compound; symmetry; theory; result
Cs2GaAcI6; C2/m; r2SCAN+rVV10; "Cs-site V_zz -2.99 ×10²¹ V/m²; EFG asymmetry (Cs) 0.43; Cs quadrupolar coupling constant C_Q (absolute value) 0.248 MHz; highest Cs NQR frequency 0.052 MHz; Ga-site V_zz 0.60 ×10²¹ V/m²; EFG asymmetry (Ga) 0.59"
Ti3O3N2; Cmcm; r2SCAN meta-GGA; "N-site V_zz -0.71 ×10²¹ V/m²; EFG asymmetry (N) 0.41; N quadrupolar coupling constant C_Q (absolute value) 0.353 MHz; highest N NQR frequency 0.301 MHz"
SrCoPdAl5; Imm2; r2SCAN meta-GGA; "Sr-site V_zz 6.42 ×10²¹ V/m²; EFG asymmetry (Sr) 0.16; Sr quadrupolar coupling constant C_Q (absolute value) 47.3 MHz; highest Sr NQR frequency 7.87 MHz; Co-site V_zz -1.12 ×10²¹ V/m²; EFG asymmetry (Co) 0.74"
WFe5; F-43m; r2SCAN meta-GGA; W-site V_zz 0.00 ×10²¹ V/m²
Rb6Au5Cl; C2/m; r2SCAN meta-GGA; "Cl-site V_zz 0.08 ×10²¹ V/m²; EFG asymmetry (Cl) 0.15; Cl quadrupolar coupling constant C_Q (absolute value) 0.158 MHz; highest Cl NQR frequency 0.079 MHz"
thallium(I) orthoborate (Tl3BO3); P6_3/m; r2SCAN meta-GGA; "Tl-site V_zz -16.8 ×10²¹ V/m²; EFG asymmetry (Tl) 0.29; B-site V_zz 2.64 ×10²¹ V/m²; EFG asymmetry (B) 0.00; B quadrupolar coupling constant C_Q (absolute value) 2.60 MHz; highest B NQR frequency 1.30 MHz"
ZrNi2P2; P-3m1; r2SCAN meta-GGA; "Zr-site V_zz -1.04 ×10²¹ V/m²; EFG asymmetry (Zr) 0.00; Zr quadrupolar coupling constant C_Q (absolute value) 4.44 MHz; highest Zr NQR frequency 1.33 MHz; Ni-site V_zz 3.28 ×10²¹ V/m²; EFG asymmetry (Ni) 0.00"
Sc2Mg2PdPt2Zn; P-4m2; r2SCAN meta-GGA; "Zn-site V_zz 0.18 ×10²¹ V/m²; EFG asymmetry (Zn) 0.00; Zn quadrupolar coupling constant C_Q (absolute value) 0.518 MHz; highest Zn NQR frequency 0.155 MHz"
WSe4At; P-1; r2SCAN+rVV10; "W-site V_zz -9.74 ×10²¹ V/m²; EFG asymmetry (W) 0.90; At-site V_zz 110 ×10²¹ V/m²; EFG asymmetry (At) 0.48"
Ag3Sn2Si3P6; I-43m; r2SCAN meta-GGA; "P-site V_zz 3.10 ×10²¹ V/m²; EFG asymmetry (P) 0.82"
HfCoSi; Pnma; r2SCAN meta-GGA; "Hf-site V_zz -9.75 ×10²¹ V/m²; EFG asymmetry (Hf) 0.40; Hf quadrupolar coupling constant C_Q (absolute value) 794 MHz; highest Hf NQR frequency 168 MHz; Co-site V_zz 3.72 ×10²¹ V/m²; EFG asymmetry (Co) 0.87"
BaMo6Te3S3; P-6; r2SCAN+rVV10; "Ba-site V_zz 8.79 ×10²¹ V/m²; EFG asymmetry (Ba) 0.00; Ba quadrupolar coupling constant C_Q (absolute value) 50.2 MHz; highest Ba NQR frequency 25.1 MHz; Te-site V_zz 17.3 ×10²¹ V/m²; EFG asymmetry (Te) 0.68"